Calculated properties

Rh deposition on the (211) face of Rh via thermal ALD half-cycles of Rh(acac)3 and NH3, doses: 10 Pa for 2 s then 100 Pa for 10 s, with 5 s purges, acac: acetylacetonate
functional: a mean-field microkinetic model on RPBE//rev-vdW-DF2 (worse than guessing on published processes)
remark: this model missed its lab check; every site acts as a step edge in the model; the model has no sink for the precursor's carbon, so any that stays limits growth; saturation is unsure, as dense layers rebuild the surface; no growth of Rh; that may be false, as this functional puts deposition too far uphill
net growth per cycle of rhodium at a deposition temperature of 100 °C: 0.00 atoms/nm²
net growth per cycle of rhodium at a deposition temperature of 200 °C: 0.00 atoms/nm²
net growth per cycle of rhodium at a deposition temperature of 300 °C: 0.00 atoms/nm²
net growth per cycle of rhodium at a deposition temperature of 400 °C: 0.00 atoms/nm²